Q: What does hybrid DFT (HSE06) give for a (101̄0)-oriented Y₃CuGa₂Al₃ surface (space group P6̄2m, #189) (12.0 Å thick film)?
A: The theoretical band gap is 0.0 eV.

Task: estimate the PET-OMAD-S (machine-learned potential) result for a (112̄0)-oriented ordered Y₂AgIn₀.₅Ga₀.₅ surface (space group R3̄m, #166) (10.2 Å thick film).
Answer: surface energy 1.0 J/m²

Task: estimate the DFT (PBEsol) result for Al₆PAs₂Sb₃ (space group Cm, #8).
Answer: volume 25 Å³ per atom

Q: What does DFT (r2SCAN) give for Na₂PtTe₂ (space group Cmc2₁, #36)?
A: The theoretical band gap is 1.0 eV.